Compound & Symmetry & Case & Functional & Remark & Result \\
\hline
CH$_3$O adlayer on Si-terminated Mo$_5$Si$_3$(110) & - & 1.01 nm² surface supercell & RPBE//rev-vdW-DF2 & not checked against measurements; the surface itself rearranges; at best metastable in rev-vdW-DF2; may be far too high, as forms that rebuild the surface were set aside & average formation energy per adsorbate at a coverage of 13.9 nm⁻², relative to gas-phase CH$_4$, H$_2$O and H$_2$ 2.32 eV \\
(Ca, Ti)-codoped AlN in the rocksalt structure (4.17% and 4.17% of cation sites, respectively) & - & no applied stress, one SQS realization with cell contents Al$_{44}$Ca$_2$Ti$_2$N$_{48}$ & r²SCAN & the same calculation in HSE06 missed its lab check & calculated energy gap (counting any defect levels) 1.94 eV \\
the reaction Rh(CH2CHCH2)(CO)2* + H* → Rh(CO)2* + CH3CHCH2* on Rh(211) & - & - & harmonic transition-state theory on rev-vdW-DF2 & this method missed its lab check on barriers; the saddle is only one stage's, and another may be higher; DFT didn't follow the whole path & 200 °C forward rate constant per site at unit coverages, log10(k/s⁻¹) 2.5; 300 °C forward rate constant per site at unit coverages, log10(k/s⁻¹) 4.3; 400 °C forward rate constant per site at unit coverages, log10(k/s⁻¹) 5.6; log10 of the reverse rate coefficient in s⁻¹ per surface site at 300 °C, for unit coverages of the reacting species 5.5 \\
ZnTe & F-43m & interstitial Ni, with the pure elements as reservoirs & rev-vdW-DF2 with HSE06 band edges & a lower state may be missing; not checked against measurements & midgap formation energy 1.63 eV; most stable charge state with the Fermi level at midgap 0.00 e \\
silicon nitride wet-etch step in which aqueous H$_3$O⁺ breaks the Si-N bond of the model cluster Si(OH)$_3$-NH$_2$ by acid hydrolysis & - & with 3 extra explicit water molecules and 1 M etchant, via an associative route & B3LYP-D4/C-PCM & this method missed its lab check; ωB97M-V's Si-N barriers are far below those from measured etch rates & free energy rise between the two structures that determine the ωB97M-V barrier (25 °C) 20.5 kJ/mol \\
In-Ga-Zn oxide (amorphous, 2:1:1 metal atomic ratio) & - & Zn atom (bonded to 4 O; 3.74 Å from the defect) at an O vacancy holding two H (charge +2; as one H on metal and a hydroxyl; the missing O was bonded to 1 In, 1 Ga and 1 Zn; nearest metals Ga at 1.8 Å, Zn at 2.1 Å, In at 2.1 Å, Ga at 3.0 Å and Zn at 3.6 Å) & HSE06 on r2SCAN geometries & such values missed their lab check; a learned potential made the glass; includes a lasting rearrangement of the glass & nuclear quadrupole coupling constant C_Q of ⁶⁷Zn 26.5 MHz \\
free pair of neutral molybdenum and bismuth atoms & - & lowest-energy state found, classical scattering from the repulsive branch, as a function of c.m. collision energy & scalar-relativistic PBE0 & not checked against measurements & momentum-transfer cross section at 100 eV 5.91 Å²; momentum-transfer cross section at 300 eV 3.74 Å²; momentum-transfer cross section at 1000 eV 2.12 Å²; momentum-transfer cross section at 3000 eV 1.18 Å² \\
dried amorphous SiO2, with strained, exposed Si and 1.4 free OH per nm² & - & surface O atom (bonded to H and Si; donating an H bond to O; 0.8 Å below the adsorbate-free surface's top heavy atom) beside reacted MeSO3H (split into CH3O3S (on Si) and H (on O)), coverage 0.69 per nm² & r2SCAN on r2SCAN+rVV10 geometries & one small patch, and a learned potential made the glass; the surface is metastable, as it has a lower form; other products may be lower & ground-state q$_{Bader}$(O) -1.47 e; Bader charge of O with the core hole (hole charge included) -0.84 e \\
CH$_3$C(C)CCCH$_3$ adsorbed on the Ru(10-11) surface & - & - & r2SCAN+rVV10//rev-vdW-DF2 & the same calculation in rev-vdW-DF2 missed its lab check & formation energy referenced to gas-phase CH$_4$ and H$_2$ 4.56 eV \\
gaseous SiH2(NCMe) & - & name: (acetonitrile)dihydridosilicon & binary-encounter-Bethe (BEB) theory on Hartree-Fock orbitals with an ωB97M-V threshold & not checked against measurements & total electron-impact ionization cross section Q$_{ion}$(8 eV) 0.333 Å²; total electron-impact ionization cross section Q$_{ion}$(10 eV) 1.27 Å²; total electron-impact ionization cross section Q$_{ion}$(12 eV) 2.18 Å²; total electron-impact ionization cross section Q$_{ion}$(15 eV) 3.46 Å²; total electron-impact ionization cross section Q$_{ion}$(20 eV) 5.65 Å²; total electron-impact ionization cross section Q$_{ion}$(30 eV) 8.69 Å² \\
Langmuir–Hinshelwood step TaH* + H* → Ta* + H$_2$* on Si-terminated TaSi$_2$(10-12) & - & - & r2SCAN+rVV10//rev-vdW-DF2 & this method puts whole depositions too far uphill; the surface itself rearranges & ΔE of reaction with adsorbates at infinite separation 1.07 eV \\
non-crystalline HfO$_2$ with 6.7 surface OH groups per square nanometer & - & inhibitor layer of chlorotrimethylsilane (bound by SiMe3Cl + H* → SiC3H9* + HCl), 1.19 nm² surface unit cell & rev-vdW-DF2//r2SCAN+rVV10 & r2SCAN+rVV10 missed its lab check on layers' densities and losses; one patch of a glass that a learned potential made & stepwise reaction energy per added molecule for a coverage increase from 0 to 0.8 molecules/nm² -0.21 eV; stepwise reaction energy per added molecule for a coverage increase from 0.8 to 1.7 molecules/nm² -0.27 eV; stepwise reaction energy per added molecule for a coverage increase from 1.7 to 2.5 molecules/nm² 0.03 eV; stepwise reaction energy per added molecule for a coverage increase from 2.5 to 3.3 molecules/nm² 0.34 eV \\
reaction MoO2(acac)2* → MoO2(CH3C(O)CC(CH3)O)(acac)* + H* on Mo(110) precovered with 11.4 Si per nm² & - & 1.75 nm² cell, acac: acetylacetonate & harmonic transition-state theory on rev-vdW-DF2 & this method missed its lab check on clean surfaces' barriers; the barrier may be too high, as the path starts above the reactants' lowest state; may be too fast, as any rise to the separated fragments isn't counted & log10(k$_f$/s⁻¹) at 200 °C -7.4; log10(k$_f$/s⁻¹) at 300 °C -4.7; log10(k$_f$/s⁻¹) at 400 °C -2.7; log10 γ at 300 °C, γ = reaction probability per gas-surface collision 0.0 \\
Al (fcc) Σ=3 asymmetric tilt boundary, GB planes (77-5)/(-1 -1 11), rotation axis [1-10] & - & - & r²SCAN & - & r$_{void}$,max (void center to nearest nucleus) 2.13 Å \\
oxygen vacancy in low-density amorphous InGaZnO$_4$ (4.75 g/cm³) & - & number of atoms: 168, sample index: 8, Fermi level: CBM, reference: ½O$_2$ & HISS & a learned potential made the glass; not checked against measurements; the highest saddle's energy is only estimated; corrected for the glass's own relaxation; a lower path may be missing & sum of the lowest formation energy and the long-range migration barrier, charge +2 5.32 eV \\
4H-SiC & P63mc & C on Si's site next to interstitial H, 4H polytype, charge 0, spin 1/2, on the hexagonal site of Si, about Cs symmetry, nucleus: C with 4 Si at 1.88 to 1.89 Å, 4.35 Å from the atom with the most spin, mean of 2 alike & HSE06 & - & A$_{iso}$(¹³C) 19.7 MHz; ¹³C anisotropic hyperfine parameter b (A∥ = a + 2b) 1.65 MHz; spin-up minus spin-down electron count in the atom's Voronoi cell 0.018 electrons; s contribution to the site's PAW-sphere spin magnetisation 0.003 electrons; site-projected net spin of p character (PAW sphere) 0.009 electrons \\
Li$_3$Pb & Fm-3m & r2SCAN-relaxed structure & PBEsol + Boltzmann transport with a constant mean free path & the same calculation in r2SCAN missed its lab check & single-band carrier concentration at 295 K from the absolute value of the mean R$_H$ 2.55 ×10²² cm⁻³; μ$_{Hall}$/ℓ (T = 295 K, MFP ℓ in nm) 1.91 cm2/V·s \\
polar orthorhombic (Pca21) HfO2 with Ba on 3.12% of the cation sites and compensating vacancies on 1.56% of the O sites & - & (111) film at -2% biaxial strain, one quasi-random Hf31BaO63 cell, lowest unconstrained path found for polarization reversal in 32 formula units & r²SCAN & not checked against measurements & activation barrier for ferroelectric switching 28.7 meV per formula unit \\
aqueous cleavage of the Si-O bond of Si(CH2NH2)(OH)2-OSiH3 (a cluster model of a low-k film or a silane's monolayer) by OH⁻ & - & with 3 extra explicit water molecules and 1 M etchant, via an associative route & LC-ωPBE-D3(BJ)/SMD//B3LYP-D4 & this method missed its lab check; the change with temperature is unreliable & log10 of the per-bond transition state theory rate in s⁻¹ at 80 °C in 1 M etchant 3.2 \\
acetic acid/Ir(111) adsorption system with a clean substrate surface & - & not dissociated, surface concentration 0.98E14 cm-2 & r2SCAN+rVV10 & - & surface preparation energy (distortion to the adsorption geometry) 0.07 eV; adsorbate preparation energy 0.15 eV; adsorbate-surface interaction energy E$_{int}$ at the adsorbed geometry -1.22 eV; change in nonlocal dispersion energy on adsorption -0.32 eV \\
beta-gallium sesquioxide & C2/m & C$_\text{O}$–F$_\text{O}$ complex, charge 0, spin 1/2, on the O site with 3 Ga at a mean 1.91 Å and the O site with 3 Ga at a mean 1.87 Å, about C1 symmetry, nucleus: F with 2 Ga at 1.89 to 2.14 Å, part of the defect, 2.99 Å from the atom with the most spin & PBEsol on HSE06 geometries & this charge is never the stable one; in a test radical the isotropic part was over 25% off the all-electron value & isotropic ¹⁹F hyperfine coupling constant 12.9 MHz; anisotropic hf coupling A$_{aniso}$ of ¹⁹F (A∥ = A$_{iso}$ + 2A_aniso) 8.25 MHz \\
ScNiP & Pnma & r2SCAN cell and atomic positions, with c > a > b & HSE06 & its Fermi surface is small, so slight doping could change this greatly; this method found a gap on its coarse mesh, which may be false & Sharvin conductance per unit area through the (001) plane 0.0112 ×10¹⁵ S/m²; Sharvin conductance per unit area through the (100) plane 0.00925 ×10¹⁵ S/m²; Sharvin conductance per unit area through the (010) plane 0.0229 ×10¹⁵ S/m²; Sharvin conductance per unit area through the (110) plane 0.0204 ×10¹⁵ S/m²; Sharvin conductance per unit area through the (101) plane 0.0111 ×10¹⁵ S/m²; Sharvin conductance per unit area through the (011) plane 0.0211 ×10¹⁵ S/m² \\
short-circuited SrRuO$_3$/PbTiO$_3$/SrRuO$_3$ (001) capacitor with a tetragonal P4mm film and SrO-terminated electrodes & - & 17 cation planes thick, ending in TiO2, cubic perovskite SrRuO3 strained to fit the film, abrupt single-domain model, with Hf in place of all the outermost cations at its top interface & spin-polarized r2SCAN+rVV10 on geometries relaxed without spin & not checked against measurements & energy per unit area for upward polarization relative to downward 0.42 J/m^2 \\
cristobalite-like germanium(IV) selenide & I-42d & Zr$_\text{Ge}$ defect & DD-RSH-CAM & less sure for a partly filled d or f shell; a charge may not be stable & ε(2+/0) − E$_v$ 0.15 eV; E$_c$ − ε(2+/0) 2.72 eV \\
Ru2Al3 & I4/mmm & randomly placed Al vacancies, 3.0 per 100 lattice sites, or 5% of the Al sites & GGA-PBEsol & - & typical nearest-neighbor distance d(Ru–Ru) 3.00 Å; typical distance d(Ru–Al) to the closest Al atom 2.50 Å; typical nearest-neighbor distance d(Al–Al) 2.68 Å \\
clean (100) facet of the cubic polymorph of TaN (distorted structure) & - & In atom (in CH3In; bonded to C, and to Ta of the surface) of reacted InMe3 (split into CH3In (on Ta) and 2 × CH3 (on Ta)), surface concentration Γ = 0.65 nm⁻² & PBEsol ΔSCF on r2SCAN+rVV10 geometries & its lab check passed, but had no case like this; the thin slab distorts; the surface is metastable, as it has a lower form; the slab is probably too thin, so it may be 0.4 eV off; its calibration, in a metal, may not carry over; other products may be lower & Fermi-referenced In 3d5/2 XPS binding energy calibrated to a single measured peak 445.00 eV \\
strontium titanium trioxide & Pm-3m & cubic perovskite structure, in tension along [111], other stresses relaxed & r²SCAN & in r2SCAN the structure is unstable, or nearly so, even before it's strained; run without spin, though a magnetic state lies lower at the highest stress & ΔV/V$_0$ at 30% tensile strain 18.7 %; ΔV/V$_0$ at 32.5% tensile strain 20.6 %; ΔV/V$_0$ at 35% tensile strain 22.5 %; ΔV/V$_0$ at 37.5% tensile strain 24.4 %; ΔV/V$_0$ at 40% tensile strain 26.3 %; ΔV/V$_0$ at 42.5% tensile strain 28.2 % \\
F⁻-induced Si–N bond scission in the SiCN model cluster Si(CH$_3$)$_2$(NH$_2$)-NHSiH$_3$ in water & - & with 3 extra explicit water molecules and 1 M etchant, via an associative route & PBE0-D3(BJ)/SMD//B3LYP-D4 & this method missed its lab check; ωB97M-V's Si-N barriers are far below those from measured etch rates & maximum Gibbs energy rise from the reactants or any minimum to a later transition state at 25 °C 93.9 kJ/mol; log10 of the per-bond transition state theory rate in s⁻¹ at 25 °C in 1 M etchant -3.6 \\
CF$_4$ on clean Cu$_2$O(111) & - & not dissociated, surface concentration 0.81E14 cm-2 & r2SCAN+rVV10 & the surface is metastable, as it has a lower form & surface preparation energy (distortion to the adsorption geometry) 0.00 eV; adsorbate preparation energy 0.00 eV; adsorbate-surface interaction energy E$_{int}$ at the adsorbed geometry -0.28 eV; change in nonlocal dispersion energy on adsorption -0.19 eV; adsorption-induced change in zero-point energy 0.01 eV; highest harmonic ν̃ of the adsorbate 1252 1/cm \\
β-ZrF4(100) & - & reaction Zr* + 4 F* + 3 iPrOH(g) → Zr vacancy + ZrF(OiPr)3(g) + 3 HF(g) at a top Zr atom (originally bonded to 6 F), 1.54 nm² cell & ωB97M-V//r2SCAN+rVV10 & r2SCAN+rVV10 missed its lab check on which materials etch & overall reaction energy, normalised to the number of atoms removed 4.66 eV \\
gaseous IrCp(C2H4)(CO) & - & name: carbonyl(cyclopentadienyl)(ethylene)iridium & ωB97M-V//ωB97X-D3(BJ) & - & C 2p character of the orbital vacated on vertical ionization 63 %; Ir 5d character of the orbital vacated on vertical ionization 25 %; O 2p character of the orbital vacated on vertical ionization 8 %; RMS radius of the orbital vacated by vertical ionization 2.1 Å \\
In-Ga-Zn oxide (amorphous, 2:1:2 metal atomic ratio) & - & O atom (bonded to 3 In and 1 Ga; to 2 In and 1 Ga without the defect; 3.73 Å from the defect) at interstitial H (charge -1; as H on metal; nearest metals Zn at 1.6 Å, Ga at 1.8 Å, In at 3.0 Å, Zn at 3.5 Å and In at 3.5 Å) & r²SCAN & such values missed their lab check; a learned potential made the glass; usually not the lowest form at this charge; includes a lasting rearrangement of the glass & ¹⁷O quadrupolar coupling constant C_Q 4.15 MHz; asymmetry parameter of the nuclear quadrupole interaction 0.61 \\